DFT results

p(2×2)-O/Ir(111) (0.25 ML, fcc hollow), surface Ir atom (bonded to 9 Ir, and to O of the adsorbate; 1.2 Å below the adsorbate-free surface's top heavy atom; Ir-Ir 2.66 to 2.75 Å, Ir-adsorbate O 2.05 Å) beside reacted acetic acid (split into C2H3O (on Ir and O) and OH (on Ir)), coverage 0.98 per nm² / PBEsol ΔSCF on r2SCAN+rVV10 geometries (remark: other products may be lower) / core-level Ir 4f7/2 binding energy (from the Fermi level, calibrated to one measured line) 60.64 eV / core-level Ir 4f7/2 binding-energy shift (relative to the substrate's own line) -0.17 eV
gaseous AlMe2(NEtMe), name: (ethylmethylamido)dimethylaluminium / ωB97M-V without VV10//ωB97X-D3(BJ) (remark: not checked against measurements) / mean static electronic polarizability 14.8 Å³
Os (#194), self-supporting film (orientation (10$\bar{1}$0), thickness 3.09 nm), 26 atomic layers, both faces Os-terminated and cut 0.79 Å above the next layer / PBEsol on rescaled r2SCAN geometries (remark: not checked against measurements) / excess energy over the bulk crystal (0 K) 0.217 eV/atom / excess energy per nominal surface area (0 K) 3.85 J/m²
the gas-phase ligand exchange Ga(CH3)3 + AlH(CH3)2 → GaH(CH3)2 + Al(CH3)3 / r2SCAN-D4//ωB97X-D3(BJ) (remark: not checked against measurements) / reaction enthalpy at 298 K -13.3 kJ/mol